First-principles data

formula	system	method	remark	result
Si-O bond-breaking step in wet etching of borosilicate glass (cluster model Si(OH)₃-OB(OH)₃⁻) by aqueous H₂PO₄⁻	3 extra explicit H2O, [etchant] = 1 M, associative pathway	r2SCAN-D4/SMD//B3LYP-D4	this method missed its lab check; continuum solvation is poor at so high a charge	relative Gibbs energy of the pre-reactive complex (25 °C, separated reactants as zero) -16.6 kJ mol⁻¹; relative Gibbs energy of TS1 (Si-O bond forming and H transfer, 25 °C, separated reactants taken as zero) 35.4 kJ mol⁻¹; G(adduct intermediate) − G(separated reactants) at 25 °C 27.1 kJ mol⁻¹; Gibbs free energy of TS2 (Si–O bond cleavage) relative to the separated reactants at 25 °C 29.7 kJ mol⁻¹; Gibbs energy ΔG of the post-reactive complex relative to the reactants at infinite separation (25 °C) -3.3 kJ mol⁻¹
aqueous Si(OH)F₂-CH₂SiH₃ + NH₂O⁻ reaction (Si-C bond broken, SiC or SiCO cluster model)	3 extra explicit H2O, [etchant] = 1 M, associative pathway	PBE0-D3(BJ)/SMD//B3LYP-D4	this method missed its lab check	relative Gibbs energy of the pre-reactive complex (25 °C, separated reactants as zero) -37.1 kJ mol⁻¹; Gibbs energy of the first transition state relative to the separated reactants (2 Si-O bonds form and H transfer, 25 °C) 70.4 kJ/mol; G(adduct intermediate) − G(separated reactants) at 25 °C 19.5 kJ mol⁻¹; ΔG_TS2 relative to the free reactants (Si-C breaking with H transfer, T = 25 °C) 76.8 kJ mol⁻¹; Gibbs energy ΔG of the post-reactive complex relative to the reactants at infinite separation (25 °C) -108.0 kJ mol⁻¹
hydrolysis of the Ta–O bond in the Ta₂O₅ cluster model TaO(OH)₂-OTaO(OH)₂ by H2O in aqueous solution	extra explicit H2O: 2, medium: pure water, reaction: hydrolysis	ωB97M-V/SMD//B3LYP-D4	this method missed its lab check; includes the metal's uptake of water; the metal may hold too few waters; forms with a further bridge, which can be much lower, were left out	relative Gibbs energy of the pre-reactive complex (25 °C, separated reactants as zero) -67.9 kJ mol⁻¹; Gibbs energy ΔG of the post-reactive complex relative to the reactants at infinite separation (25 °C) -14.0 kJ mol⁻¹
the aqueous cleavage of the Si-B bond of Si(OH)3-BH3⁻ (a cluster model of boron-doped silicon) by F⁻	3 further explicit waters, etchant at 1 mol/L, dissociative path	ωB97M-V/C-PCM//B3LYP-D4	this method missed its lab check; continuum solvation is poor at so high a charge	relative Gibbs energy of the pre-reactive complex (25 °C, separated reactants as zero) 26.7 kJ mol⁻¹; TS1 Gibbs energy minus the sum of the isolated reactant Gibbs energies (H transfer, T = 25 °C) 153.9 kJ mol⁻¹; Gibbs free energy of the first intermediate (bond intact) relative to the separated reactants at 25 °C 52.4 kJ mol⁻¹; free energy of the second transition state (3 hydrogen transfers) with respect to the isolated reactants at 25 °C 77.5 kJ mol⁻¹; G_rel of Int2 (bond cleaved without replacement, T = 25 °C, isolated reactants as zero) 52.1 kJ mol⁻¹; ΔG(TS3, Si–F formation) vs. separated reactants at 25 °C 81.1 kJ mol⁻¹
reaction of the HF₂⁻ anion with Sn(OH)₃–OSn(OH)₃ (model compound for SnO₂) that cleaves the Sn–O linkage in water	3 additional explicit waters, etchant concentration 1 mol/L, via initial coordination of the entering group to the metal	PBE0-D3(BJ)/SMD//B3LYP-D4	this method missed its lab check; includes the metal's uptake of water; the metal may hold too few waters; forms with a further bridge, which can be much lower, were left out	relative Gibbs energy of the pre-reactive complex (25 °C, separated reactants as zero) -73.6 kJ mol⁻¹; relative Gibbs energy of TS1 (Sn-F bond forming and H transfer, 25 °C, separated reactants taken as zero) -54.1 kJ mol⁻¹; G_rel of the 1st intermediate (intact bond, new metal-bound group other than H2O, T = 25 °C, referenced to separated reactants) -96.0 kJ mol⁻¹; Gibbs free energy of TS2 (Sn–F bond formation) relative to the separated reactants at 25 °C -66.3 kJ mol⁻¹; second-intermediate free energy referenced to the free reactants (bond not yet broken, entering group other than water bonded to the metal, 25 °C) -130.3 kJ mol⁻¹; Gibbs free energy change from the isolated reactants to transition state 3 (tin–oxygen bond scission) at 25 °C -79.3 kJ mol⁻¹
breaking of the Zr-O bond in a cluster model of ZrO₂, ZrF₃-OZr(OH)₃, by aqueous H₂O₂ along a pathway that preserves the latter's O-O bond	3 additional explicit waters, etchant concentration 1 mol/L, via initial coordination of the entering group to the metal	ωB97M-V/SMD//B3LYP-D4	this method missed its lab check; includes the metal's uptake of water; the metal may hold too few waters; forms with a further bridge, which can be much lower, were left out	relative Gibbs energy of the pre-reactive complex (25 °C, separated reactants as zero) -86.8 kJ mol⁻¹; Gibbs free energy of the first transition state (Zr-O bond formation) relative to the separated reactants at 25 °C -66.4 kJ mol⁻¹; G_rel of the 1st intermediate (intact bond, new metal-bound group other than H2O, T = 25 °C, referenced to separated reactants) -99.0 kJ mol⁻¹; TS2 free energy referenced to the free reactants (H-transfer step, T = 25 °C) -98.1 kJ mol⁻¹; second-intermediate free energy referenced to the free reactants (bond not yet broken, entering group other than water bonded to the metal, 25 °C) -125.4 kJ mol⁻¹
aqueous Si-N scission with the HF/H₃O⁺ pair as the etchant (Si(OH)₃-NHSi(CH₃)₃ cluster for SiCN)	microsolvated by 3 additional H2O, c(preassociated etchant) = 1 mol/L, associative path	r2SCAN-D4/SMD//B3LYP-D4	this method missed its lab check	relative Gibbs energy of the pre-reactive complex (25 °C, separated reactants as zero) -12.5 kJ mol⁻¹; Gibbs free energy of the first transition state (Si-F bond formation) relative to the separated reactants at 25 °C 8.2 kJ mol⁻¹; G(adduct intermediate) − G(separated reactants) at 25 °C -38.3 kJ mol⁻¹; Gibbs free energy of TS2 (Si–N bond cleavage) relative to the separated reactants at 25 °C -9.5 kJ mol⁻¹; Gibbs energy ΔG of the post-reactive complex relative to the reactants at infinite separation (25 °C) -92.1 kJ mol⁻¹
reaction of the HF₂⁻ anion with Hf(OH)₃–OHf(OH)₃ (model compound for HfO₂) that cleaves the Hf–O linkage in water	4 additional explicit waters, etchant concentration 1 mol/L, via initial coordination of the entering group to the metal	ωB97M-V/SMD//B3LYP-D4	this method missed its lab check; includes the metal's uptake of water; the metal may hold too few waters; forms with a further bridge, which can be much lower, were left out	relative Gibbs energy of the pre-reactive complex (25 °C, separated reactants as zero) -122.6 kJ mol⁻¹; Gibbs free energy of the first transition state (Hf-F bond formation) relative to the separated reactants at 25 °C -82.5 kJ mol⁻¹; G_rel of the 1st intermediate (intact bond, new metal-bound group other than H2O, T = 25 °C, referenced to separated reactants) -152.8 kJ mol⁻¹; Gibbs free energy of TS2 (Hf–F bond formation) relative to the separated reactants at 25 °C -115.4 kJ mol⁻¹; second-intermediate free energy referenced to the free reactants (bond not yet broken, entering group other than water bonded to the metal, 25 °C) -185.9 kJ mol⁻¹; Gibbs free energy change from the isolated reactants to transition state 3 (hafnium–oxygen bond scission) at 25 °C -130.3 kJ mol⁻¹
aqueous Si-N scission with the HF/H₃O⁺ pair as the etchant (SiF₃-N(CH₃)₂ cluster for SiCN)	microsolvated by 3 additional H2O, c(preassociated etchant) = 1 mol/L, associative path	r2SCAN-D4/SMD//B3LYP-D4	this method missed its lab check	relative Gibbs energy of the pre-reactive complex (25 °C, separated reactants as zero) 24.3 kJ mol⁻¹; G_rel of the 1st TS (Si–F formation with 2-fold H transfer, 25 °C, separated reactants as reference) 33.7 kJ mol⁻¹; ΔG for forming the first intermediate, an adduct, from the separate reactants at 25 °C -68.1 kJ mol⁻¹; Gibbs free energy of TS2 (Si–O bond formation) relative to the separated reactants at 25 °C -49.4 kJ mol⁻¹; relative Gibbs energy of the adduct INT2 (25 °C, separated reactants as zero) -72.1 kJ mol⁻¹; TS3 free energy vs. free reactants (H transfer with Si-N bond rupture, 25 °C) -1.2 kJ mol⁻¹
aqueous cleavage of the Si-P bond of SiH2(OH)-PH2 (a cluster model of phosphorus-doped silicon) by HF2⁻ with NH4⁺	microsolvated by 3 additional H2O, c(preassociated etchant) = 1 mol/L, associative path	DLPNO-CCSD(T)/CBS//B3LYP-D4 plus ωB97M-V/SMD solvation	this method missed its lab check	relative Gibbs energy of the pre-reactive complex (25 °C, separated reactants as zero) 25.7 kJ mol⁻¹; G_rel of the 1st TS (Si–F formation with 2-fold H transfer, 25 °C, separated reactants as reference) 65.8 kJ mol⁻¹; G(adduct intermediate) − G(separated reactants) at 25 °C 44.3 kJ mol⁻¹; free energy of the second transition state (Si–P bond breaking and 2 hydrogen transfers) with respect to the isolated reactants at 25 °C 63.5 kJ mol⁻¹; Gibbs energy ΔG of the post-reactive complex relative to the reactants at infinite separation (25 °C) -78.2 kJ mol⁻¹
the aqueous cleavage of the Si-Si bond of SiF3-SiH2F (a cluster model of silicon) by HF2⁻	3 further explicit waters, etchant at 1 mol/L, associative path	ωB97M-V/C-PCM//B3LYP-D4	this method missed its lab check	relative Gibbs energy of the pre-reactive complex (25 °C, separated reactants as zero) 33.9 kJ mol⁻¹; relative Gibbs energy of TS1 (Si-O bond forming and H transfer, 25 °C, separated reactants taken as zero) 36.8 kJ mol⁻¹; ΔG for forming the first intermediate, an adduct, from the separate reactants at 25 °C -10.2 kJ mol⁻¹; Gibbs energy of the second transition state relative to the separated reactants (Si-F forms, Si-O breaks and 3 H transfers, 25 °C) 19.7 kJ/mol; relative Gibbs energy of the adduct INT2 (25 °C, separated reactants as zero) -24.9 kJ mol⁻¹; Gibbs energy at 25 °C of the third activated complex (formation of the Si–F bond and transfer of hydrogen) taking the separated reactants as zero -4.6 kJ mol⁻¹
aqueous Ga(OH)F(H₂O)-NHGa(OH)₂(H₂O) + HCl reaction (Ga–N cleavage, GaN cluster model)	3 additional explicit water molecules, 1 M preassociated etchant, incoming ligand binds to the metal first	ωB97M-V/SMD//B3LYP-D4	this method missed its lab check; includes the metal's uptake of water; the metal may hold too few waters; forms with a further bridge, which can be much lower, were left out	relative Gibbs energy of the pre-reactive complex (25 °C, separated reactants as zero) -40.0 kJ mol⁻¹; Gibbs free energy of the first transition state (Ga-Cl bond formation) relative to the separated reactants at 25 °C -12.1 kJ mol⁻¹; ΔG of the intermediate vs. separated reactants (bond intact, new ligand other than H2O on the metal, 25 °C) -44.7 kJ mol⁻¹; Gibbs free energy of TS2 (Ga–N bond cleavage) relative to the separated reactants at 25 °C 10.6 kJ mol⁻¹; Gibbs energy ΔG of the post-reactive complex relative to the reactants at infinite separation (25 °C) -57.8 kJ mol⁻¹